Computed values

TASK run on Y₂ZrO₅ [C2/c], Cl(O) (site 3 of 3), 1 out of 20 finished: total spin magnetic moment of the cell = 1 μB, largest local spin magnetic moment μ_spin = 0.324 μB
r²SCAN+SOC run on Ga₂Al₂NP₃ [Cm], (010) slab, d_slab = 5.5 Å finished: VBM depth below vacuum = 5.50 eV
DFT-HSE06 run on ZnSnGe₂O₇ [C2], V(O)⁰ (site 1 of 4), 33-atom supercell finished: average outward displacement of the defect's nearest neighbors = -0.286 Å, max. displacement of host atoms = 0.416 Å
DFT-r2SCAN run on Cu₆GaGe [Pmm2] (remark: doubtful) finished: Cu₃Ge–Cu₃Ga mixing energy (Pmmn endmembers as reference) = 3.810 meV atom⁻¹
GAM run on BaMgAg₂In [I4̄m2], (100) slab, d_slab = 9.0 Å finished: density of electronic states g(E) within roughly 0.2 eV on either side of the Fermi level = 0.535 states/eV per atom
DFT (LDA) run on CrTiHfN₃ [P3m1], V(Cr)⁰, 24-atom supercell (remark: not the ground state) finished: density of electronic states g(E) within roughly 0.4 eV on either side of the Fermi level = 0.400 states/eV per atom, spin polarization around the Fermi energy = -0.01 %, total spin magnetic moment of the cell = 5.314 μB, largest local spin magnetic moment μ_spin = 1.936 μB
DFT-PBEsol run on Ti₄NbCN₄ [R3m], V(Ti)⁰ (site 3 of 4), 40-atom supercell finished: density of electronic states g(E) within roughly 0.4 eV on either side of the Fermi level = 0.354 states/eV per atom
BLYP run on Hf₂AgCu [P4mm], (110) slab, d_slab = 14.1 Å (remark: doubtful: it includes the strain energy of another functional's geometry) finished: surface energy per unit area = 1.21 J/m²
optB88-vdW run on Tl₂MnSnTe₄ [I4̄2m] (remark: not the ground state) finished: calculated E_gap = 0.45 eV
DFT-PBEsol run on In4Ga3BP8 [P2], neutral P vacancy (site 3 of 4), 32-atom cell finished: calculated energy gap between occupied and unoccupied states = 0.000 eV
DFT-r2SCAN run on AgInSe₂ [R3̄m] finished: unit cell dimension a = 3.965 Å, c = 19.89 Å [measured: a = 3.947, c = 19.884 Å (α-NaFeO2 type, 300 K, high-pressure phase, metastable at 1 bar)]
r²SCAN+SOC run on Y₂Pd₄ZnSi₃ [P4̄m2], Ag(Zn), 1 out of 4 finished: density of electronic states g(E) within roughly 0.4 eV on either side of the Fermi level = 0.516 states/eV per atom
DFT-r2SCAN run on Fe₃Pd₁₃ [Amm2] finished: density of electronic states g(E) within roughly 0.4 eV on either side of the Fermi level = 0.728 states/eV per atom, spin polarization around the Fermi energy = -47.88 %, largest local spin magnetic moment μ_spin = 3.580 μB
DFT-r2SCAN run on Hf₅NbFe₄ [P4/mmm], (110) slab, d_slab = 4.4 Å finished: mean distance to the closest neighbouring atom = 2.507 Å, distance between the top and bottom atomic planes of the slab = 2.260 Å, closest atom–atom distance = 2.461 Å
DFT-r2SCAN run on Mg₆AgAl [I4/mmm], (100) slab, d_slab = 11.2 Å finished: density of electronic states g(E) within roughly 0.2 eV on either side of the Fermi level = 0.381 states/eV per atom
DFT-PBEsol run on Ti2Ta5 [I4/mmm], neutral Ta vacancy (next to 8 Ta), 35-atom cell, Ta-rich finished: formation enthalpy = 3.00 eV
MACE-MPA-0 (machine-learned potential) run on W₂CoNi [C2/m] finished: lowest optical phonon frequency at Γ (imaginary shown as negative) = 68.03 cm⁻¹
PBEsol+DMFT run on Fe₅NiIr₅Ga [P1] (remark: not the ground state) finished: largest paramagnetic-state d-shell local moment at long times = 1.811 μB, largest instantaneous d-shell magnetic moment = 2.379 μB, mass enhancement m*/m = 2.818
SevenNet-0+D3(BJ) (machine-learned potential) run on CsC2N5 [C2/c] finished: ΔHf = -0.06 eV per atom
r²SCAN-L run on Sc₃PtC [Imma] finished: density of electronic states g(E) within roughly 0.4 eV on either side of the Fermi level = 0.843 states/eV per atom
DFT (LDA) run on Hf₄RuRh₃ [I4/mmm], (100) slab, d_slab = 4.5 Å (remark: doubtful: it includes the strain energy of another functional's geometry) finished: surface energy per unit area = 2.11 J/m²
DFT (LDA) run on MgYSn₂ [I4̄2m] finished: density of electronic states g(E) within roughly 0.4 eV on either side of the Fermi level = 0.292 states/eV per atom
DFT-r2SCAN run on SrPdSn3 [I4mm], Ca substituting for Sr, 1 in 5 finished: density of electronic states g(E) within roughly 0.4 eV on either side of the Fermi level = 0.301 states/eV per atom
DFT-PBEsol run on CoAg₂Al₂ [R3m] finished: bulk modulus B = 123 GPa
PET-MAD-S 1.6 (machine-learned potential) run on Sc₆As₅Se [C2/m] finished: bulk modulus B = 85 GPa
DFT-r2SCAN run on La2CuO4 [Cmce], Ir substituting for Cu, 1 in 4 finished: density of electronic states g(E) within roughly 0.4 eV on either side of the Fermi level = 0.110 states/eV per atom
DFT-r2SCAN run on VRuIrGa [F-43m], (110) surface, 4.2 Å film finished: vacuum work function = 4.76 eV
PBEsol+D3(BJ) run on LiAgAl₂S₄ [I4̄2m], Al(Ag)⁰, 40-atom cell, μi = μi(pure element) (remark: doubtful: it includes the strain energy of another functional's geometry) finished: formation enthalpy = 1.70 eV
OFR2 run on MoNi₅ [F4̄3m], Nb(Mo), 1 out of 4 (remark: doubtful: it includes the strain energy of another functional's geometry) finished: substitutional energy = -1.43 eV
HISS run on Nb₁₄WFe [P4/mmm], V(Nb)⁰ (site 1 of 5), 32-atom supercell finished: density of electronic states g(E) within roughly 0.4 eV on either side of the Fermi level = 0.888 states/eV per atom
DFT-PBEsol run on AgTl₂I₃ [R3̄], Br(I) (1-fold site), 1 out of 18 finished: substitutional energy = -0.19 eV
SG4 run on Ag₂PbBr₄ [C2/m], (110) slab, d_slab = 4.2 Å finished: VBM depth below vacuum = 6.11 eV